PBEsol on HSE06 geometries gives the point defect Mn_Al in aluminium nitride (AlN) (charge 0, spin 2, about C3v symmetry, nucleus: Al with 4 N at 1.89 to 1.92 Å, 4.93 Å from the atom with the most spin) (remark: the isotropic part lacks core polarization) a ²⁷Al isotropic hyperfine coupling constant of 0.19 MHz and a ²⁷Al anisotropic hyperfine constant b (A∥ = a + 2b) of 0.14 MHz.
DFT-HSE06 predicts that the point defect Rhᵢ in α-aluminum(III) oxide (charge +2, spin 1/2, about Ci symmetry, nucleus: Al with 6 O at 1.80 to 2.09 Å and 1 Rh at 2.27 Å, 2.27 Å from the atom with the most spin, mean of 2 alike) (remark: the isotropic part lacks core polarization) has a ²⁷Al isotropic hyperfine coupling constant of -11.1 MHz and a ²⁷Al anisotropic hyperfine constant b (A∥ = a + 2b) of 0.80 MHz.